DFT results

formula; space group; case; functional; electron affinity [eV]
AuSeO3(010); P-1, triclinic; Se-terminated, with O beneath, from the bulk band edges; HSE06; 4.40
potassium manganese sulfide (K6MnS4); P6_3mc, hexagonal; (10-10) surface plane, K-terminated, with 2 K beneath, from the bulk band edges; r²SCAN+rVV10; 0.59
Ge7Si25(001); P1, triclinic; terminated by 4 Si, with 4 Si, 4 Si and Ge2Si2 beneath, from the bulk band edges; r²SCAN; 4.56
Zn3N2; Ia-3; (110) surface, ending in Zn over Zn2N, from the bulk band edges; r²SCAN; 4.19
calcium lanthanum ruthenium oxide (Ca2LaRuO6); Pc, monoclinic; (010) surface plane, O-terminated, with O and CaO beneath, from the bulk band edges; HSE06; 3.69
KBH4; P42/nmc; (110) surface, ending in 2 H over KB, from the bulk band edges; r²SCAN; 0.55
BaLaAgSe2S(130); Cmcm, orthorhombic; Ag-terminated, with BaS beneath, from the bulk band edges; HSE06; 2.56
copper gallium aluminum selenide (CuGaAl4Se8); P-42m, tetragonal; (103) surface plane, terminated by a half layer of CuGa, with 2 Se beneath, from the bulk band edges; r²SCAN; 3.94